Relaxed structures from a DFT study of Ir(CH2CH) adsorbed on Ir(100)

They can include metastable forms and reference structures, such as a clean host or a free molecule. Learned potentials proposed many of the starting structures, and made any amorphous part.

A slab (C2H3Ir81), relaxed in rev-vdW-DF2 with the first 48 atoms held:
86
Lattice="10.9144 0 0 0 10.9144 0 0 0 27.5" pbc="T T F"
Ir 0 0 6
Ir 2.729 0 6
Ir 5.457 0 6
Ir 8.186 0 6
Ir 0 2.729 6
Ir 2.729 2.729 6
Ir 5.457 2.729 6
Ir 8.186 2.729 6
Ir 0 5.457 6
Ir 2.729 5.457 6
Ir 5.457 5.457 6
Ir 8.186 5.457 6
Ir 0 8.186 6
Ir 2.729 8.186 6
Ir 5.457 8.186 6
Ir 8.186 8.186 6
Ir 1.364 1.364 7.929
Ir 4.093 1.364 7.929
Ir 6.822 1.364 7.929
Ir 9.55 1.364 7.929
Ir 1.364 4.093 7.929
Ir 4.093 4.093 7.929
Ir 6.822 4.093 7.929
Ir 9.55 4.093 7.929
Ir 1.364 6.822 7.929
Ir 4.093 6.822 7.929
Ir 6.822 6.822 7.929
Ir 9.55 6.822 7.929
Ir 1.364 9.55 7.929
Ir 4.093 9.55 7.929
Ir 6.822 9.55 7.929
Ir 9.55 9.55 7.929
Ir 0 0 9.859
Ir 2.729 0 9.859
Ir 5.457 0 9.859
Ir 8.186 0 9.859
Ir 0 2.729 9.859
Ir 2.729 2.729 9.859
Ir 5.457 2.729 9.859
Ir 8.186 2.729 9.859
Ir 0 5.457 9.859
Ir 2.729 5.457 9.859
Ir 5.457 5.457 9.859
Ir 8.186 5.457 9.859
Ir 0 8.186 9.859
Ir 2.729 8.186 9.859
Ir 5.457 8.186 9.859
Ir 8.186 8.186 9.859
Ir 1.367 1.364 11.82
Ir 4.093 1.373 11.811
Ir 6.821 1.364 11.811
Ir 9.548 1.361 11.809
Ir 1.366 4.093 11.835
Ir 4.084 4.1 11.823
Ir 6.815 4.089 11.805
Ir 9.559 4.103 11.832
Ir 1.35 6.812 11.833
Ir 4.087 6.832 11.819
Ir 6.817 6.827 11.816
Ir 9.549 6.826 11.834
Ir 1.372 9.547 11.823
Ir 9.558 9.543 11.826
Ir 4.109 9.567 11.793
Ir 6.825 9.552 11.812
Ir 0.001 0.003 13.637
Ir 5.461 0.005 13.634
Ir 8.185 0.001 13.638
Ir 2.737 2.728 13.638
Ir 5.459 2.728 13.637
Ir 8.173 2.717 13.635
Ir 10.906 2.701 13.638
Ir 5.454 5.459 13.63
Ir 8.138 5.451 13.625
Ir 5.456 8.199 13.635
Ir 8.181 8.196 13.637
Ir 2.741 10.913 13.634
Ir 2.767 5.463 13.693
Ir 0.009 8.215 13.691
Ir 2.743 8.216 13.691
Ir 10.794 5.37 13.804
Ir 1.416 6.73 15.382
C 10.575 5.685 15.816
H 9.702 6.266 16.134
H 1.226 4.358 16.616
C 0.621 5.257 16.769
H 0.472 5.552 17.814

A slab (C2H3Ir81), relaxed in rev-vdW-DF2 with the first 48 atoms held:
86
Lattice="10.9144 0 0 0 10.9144 0 0 0 27.5" pbc="T T F"
Ir 0 0 6
Ir 2.729 0 6
Ir 5.457 0 6
Ir 8.186 0 6
Ir 0 2.729 6
Ir 2.729 2.729 6
Ir 5.457 2.729 6
Ir 8.186 2.729 6
Ir 0 5.457 6
Ir 2.729 5.457 6
Ir 5.457 5.457 6
Ir 8.186 5.457 6
Ir 0 8.186 6
Ir 2.729 8.186 6
Ir 5.457 8.186 6
Ir 8.186 8.186 6
Ir 1.364 1.364 7.929
Ir 4.093 1.364 7.929
Ir 6.822 1.364 7.929
Ir 9.55 1.364 7.929
Ir 1.364 4.093 7.929
Ir 4.093 4.093 7.929
Ir 6.822 4.093 7.929
Ir 9.55 4.093 7.929
Ir 1.364 6.822 7.929
Ir 4.093 6.822 7.929
Ir 6.822 6.822 7.929
Ir 9.55 6.822 7.929
Ir 1.364 9.55 7.929
Ir 4.093 9.55 7.929
Ir 6.822 9.55 7.929
Ir 9.55 9.55 7.929
Ir 0 0 9.859
Ir 2.729 0 9.859
Ir 5.457 0 9.859
Ir 8.186 0 9.859
Ir 0 2.729 9.859
Ir 2.729 2.729 9.859
Ir 5.457 2.729 9.859
Ir 8.186 2.729 9.859
Ir 0 5.457 9.859
Ir 2.729 5.457 9.859
Ir 5.457 5.457 9.859
Ir 8.186 5.457 9.859
Ir 0 8.186 9.859
Ir 2.729 8.186 9.859
Ir 5.457 8.186 9.859
Ir 8.186 8.186 9.859
Ir 1.366 1.362 11.816
Ir 4.093 1.368 11.818
Ir 6.82 1.362 11.816
Ir 9.55 1.361 11.835
Ir 1.36 4.098 11.824
Ir 4.093 4.096 11.824
Ir 6.826 4.098 11.824
Ir 9.55 4.106 11.836
Ir 1.368 6.817 11.82
Ir 4.093 6.802 11.81
Ir 6.818 6.817 11.82
Ir 9.55 6.84 11.842
Ir 1.375 9.555 11.805
Ir 4.093 9.562 11.806
Ir 6.811 9.555 11.805
Ir 9.55 9.553 11.827
Ir 2.728 0.009 13.639
Ir 5.457 0.009 13.639
Ir 0.004 2.728 13.642
Ir 2.725 2.731 13.639
Ir 5.461 2.73 13.639
Ir 8.182 2.728 13.642
Ir 2.724 5.448 13.648
Ir 5.461 5.448 13.648
Ir 2.756 8.187 13.615
Ir 5.429 8.187 13.615
Ir 8.191 0.008 13.681
Ir 10.909 0.008 13.681
Ir 8.205 5.481 13.734
Ir 10.895 5.481 13.734
Ir 0.169 8.217 13.682
Ir 8.017 8.217 13.681
C 9.55 5.716 15.334
Ir 9.55 8.791 15.408
H 9.551 4.779 15.924
C 9.551 6.92 16.258
H 8.655 6.878 16.912
H 10.45 6.878 16.908

A slab (C2H3Ir81), relaxed in rev-vdW-DF2 with the first 48 atoms held:
86
Lattice="10.9144 0 0 0 10.9144 0 0 0 27.5" pbc="T T F"
Ir 0 0 6
Ir 2.729 0 6
Ir 5.457 0 6
Ir 8.186 0 6
Ir 0 2.729 6
Ir 2.729 2.729 6
Ir 5.457 2.729 6
Ir 8.186 2.729 6
Ir 0 5.457 6
Ir 2.729 5.457 6
Ir 5.457 5.457 6
Ir 8.186 5.457 6
Ir 0 8.186 6
Ir 2.729 8.186 6
Ir 5.457 8.186 6
Ir 8.186 8.186 6
Ir 1.364 1.364 7.929
Ir 4.093 1.364 7.929
Ir 6.822 1.364 7.929
Ir 9.55 1.364 7.929
Ir 1.364 4.093 7.929
Ir 4.093 4.093 7.929
Ir 6.822 4.093 7.929
Ir 9.55 4.093 7.929
Ir 1.364 6.822 7.929
Ir 4.093 6.822 7.929
Ir 6.822 6.822 7.929
Ir 9.55 6.822 7.929
Ir 1.364 9.55 7.929
Ir 4.093 9.55 7.929
Ir 6.822 9.55 7.929
Ir 9.55 9.55 7.929
Ir 0 0 9.859
Ir 2.729 0 9.859
Ir 5.457 0 9.859
Ir 8.186 0 9.859
Ir 0 2.729 9.859
Ir 2.729 2.729 9.859
Ir 5.457 2.729 9.859
Ir 8.186 2.729 9.859
Ir 0 5.457 9.859
Ir 2.729 5.457 9.859
Ir 5.457 5.457 9.859
Ir 8.186 5.457 9.859
Ir 0 8.186 9.859
Ir 2.729 8.186 9.859
Ir 5.457 8.186 9.859
Ir 8.186 8.186 9.859
Ir 1.366 1.377 11.841
Ir 4.085 1.36 11.818
Ir 6.828 1.359 11.816
Ir 9.544 1.376 11.837
Ir 1.367 4.089 11.842
Ir 4.089 4.098 11.811
Ir 6.821 4.091 11.834
Ir 9.546 4.089 11.835
Ir 1.355 6.827 11.805
Ir 4.082 6.826 11.808
Ir 6.816 6.818 11.81
Ir 9.546 6.818 11.809
Ir 4.08 9.545 11.805
Ir 6.833 9.543 11.795
Ir 1.363 9.558 11.815
Ir 9.558 9.552 11.804
Ir 8.184 5.482 13.639
Ir 10.908 5.471 13.64
Ir 2.717 8.183 13.634
Ir 5.458 8.19 13.62
Ir 8.19 8.188 13.631
Ir 10.909 8.189 13.634
Ir 2.726 10.911 13.642
Ir 5.46 10.86 13.612
Ir 8.199 10.883 13.632
Ir 10.912 10.913 13.64
Ir 5.485 2.568 13.742
Ir 10.905 2.733 13.662
Ir 2.755 2.754 13.713
Ir 2.708 5.475 13.694
Ir 5.443 5.541 13.682
Ir 8.143 2.74 13.75
C 6.821 2.59 15.384
Ir 4.366 4.093 15.356
H 6.914 1.599 15.853
C 6.235 3.61 16.286
H 6.737 4.592 16.296
H 6.052 3.235 17.307

A slab (C2H3Ir81), relaxed in rev-vdW-DF2 with the first 48 atoms held:
86
Lattice="10.9144 0 0 0 10.9144 0 0 0 27.5" pbc="T T F"
Ir 0 0 6
Ir 2.729 0 6
Ir 5.457 0 6
Ir 8.186 0 6
Ir 0 2.729 6
Ir 2.729 2.729 6
Ir 5.457 2.729 6
Ir 8.186 2.729 6
Ir 0 5.457 6
Ir 2.729 5.457 6
Ir 5.457 5.457 6
Ir 8.186 5.457 6
Ir 0 8.186 6
Ir 2.729 8.186 6
Ir 5.457 8.186 6
Ir 8.186 8.186 6
Ir 1.364 1.364 7.929
Ir 4.093 1.364 7.929
Ir 6.822 1.364 7.929
Ir 9.55 1.364 7.929
Ir 1.364 4.093 7.929
Ir 4.093 4.093 7.929
Ir 6.822 4.093 7.929
Ir 9.55 4.093 7.929
Ir 1.364 6.822 7.929
Ir 4.093 6.822 7.929
Ir 6.822 6.822 7.929
Ir 9.55 6.822 7.929
Ir 1.364 9.55 7.929
Ir 4.093 9.55 7.929
Ir 6.822 9.55 7.929
Ir 9.55 9.55 7.929
Ir 0 0 9.859
Ir 2.729 0 9.859
Ir 5.457 0 9.859
Ir 8.186 0 9.859
Ir 0 2.729 9.859
Ir 2.729 2.729 9.859
Ir 5.457 2.729 9.859
Ir 8.186 2.729 9.859
Ir 0 5.457 9.859
Ir 2.729 5.457 9.859
Ir 5.457 5.457 9.859
Ir 8.186 5.457 9.859
Ir 0 8.186 9.859
Ir 2.729 8.186 9.859
Ir 5.457 8.186 9.859
Ir 8.186 8.186 9.859
Ir 1.369 1.36 11.823
Ir 4.093 1.368 11.82
Ir 6.818 1.361 11.822
Ir 9.55 1.367 11.81
Ir 1.362 4.092 11.811
Ir 4.093 4.092 11.818
Ir 6.824 4.093 11.811
Ir 9.55 4.093 11.816
Ir 1.368 6.825 11.821
Ir 4.093 6.817 11.82
Ir 6.817 6.825 11.822
Ir 9.55 6.819 11.811
Ir 1.36 9.55 11.82
Ir 4.093 9.55 11.824
Ir 6.826 9.551 11.82
Ir 9.55 9.55 11.818
Ir 8.193 0.007 13.638
Ir 10.907 0.006 13.638
Ir 2.723 2.735 13.639
Ir 5.463 2.736 13.639
Ir 8.19 2.733 13.638
Ir 10.91 2.732 13.638
Ir 2.722 5.45 13.638
Ir 5.463 5.45 13.638
Ir 8.19 5.453 13.638
Ir 10.911 5.453 13.638
Ir 8.193 8.18 13.638
Ir 10.907 8.179 13.638
Ir 2.698 0.029 13.707
Ir 5.489 0.03 13.707
Ir 2.698 8.153 13.702
Ir 5.486 8.154 13.701
Ir 4.094 9.558 15.32
C 4.095 9.585 17.283
H 4.28 7.47 17.555
H 4.01 10.574 17.757
C 4.195 8.459 18.012
H 4.194 8.493 19.107

A slab (C2H3Ir81), relaxed in rev-vdW-DF2 with the first 48 atoms held:
86
Lattice="10.9144 0 0 0 10.9144 0 0 0 27.5" pbc="T T F"
Ir 0 0 6
Ir 2.729 0 6
Ir 5.457 0 6
Ir 8.186 0 6
Ir 0 2.729 6
Ir 2.729 2.729 6
Ir 5.457 2.729 6
Ir 8.186 2.729 6
Ir 0 5.457 6
Ir 2.729 5.457 6
Ir 5.457 5.457 6
Ir 8.186 5.457 6
Ir 0 8.186 6
Ir 2.729 8.186 6
Ir 5.457 8.186 6
Ir 8.186 8.186 6
Ir 1.364 1.364 7.929
Ir 4.093 1.364 7.929
Ir 6.822 1.364 7.929
Ir 9.55 1.364 7.929
Ir 1.364 4.093 7.929
Ir 4.093 4.093 7.929
Ir 6.822 4.093 7.929
Ir 9.55 4.093 7.929
Ir 1.364 6.822 7.929
Ir 4.093 6.822 7.929
Ir 6.822 6.822 7.929
Ir 9.55 6.822 7.929
Ir 1.364 9.55 7.929
Ir 4.093 9.55 7.929
Ir 6.822 9.55 7.929
Ir 9.55 9.55 7.929
Ir 0 0 9.859
Ir 2.729 0 9.859
Ir 5.457 0 9.859
Ir 8.186 0 9.859
Ir 0 2.729 9.859
Ir 2.729 2.729 9.859
Ir 5.457 2.729 9.859
Ir 8.186 2.729 9.859
Ir 0 5.457 9.859
Ir 2.729 5.457 9.859
Ir 5.457 5.457 9.859
Ir 8.186 5.457 9.859
Ir 0 8.186 9.859
Ir 2.729 8.186 9.859
Ir 5.457 8.186 9.859
Ir 8.186 8.186 9.859
Ir 1.375 1.357 11.821
Ir 4.084 1.38 11.84
Ir 6.82 1.374 11.838
Ir 9.542 1.361 11.813
Ir 1.363 4.095 11.822
Ir 4.092 4.1 11.83
Ir 6.828 4.086 11.842
Ir 9.551 4.1 11.831
Ir 1.376 6.824 11.813
Ir 4.109 6.839 11.797
Ir 6.83 6.822 11.811
Ir 9.563 6.816 11.82
Ir 1.374 9.544 11.809
Ir 9.543 9.541 11.798
Ir 4.095 9.563 11.815
Ir 6.818 9.558 11.812
Ir 5.456 0.002 13.644
Ir 5.46 5.475 13.638
Ir 8.186 5.489 13.634
Ir 0.003 8.187 13.63
Ir 2.74 8.191 13.635
Ir 5.462 8.192 13.635
Ir 8.184 8.195 13.634
Ir 2.729 10.912 13.643
Ir 8.179 10.894 13.642
Ir 10.906 10.865 13.618
Ir 10.86 2.592 13.685
Ir 5.442 2.737 13.659
Ir 8.204 2.739 13.721
Ir 2.728 2.77 13.724
Ir 0.032 5.512 13.702
Ir 2.758 5.495 13.672
Ir 1.154 4.02 15.384
C 10.468 2.774 15.719
C 9.016 3.063 15.752
H 8.758 4.112 15.96
H 10.778 1.882 16.293
H 8.44 2.373 16.387
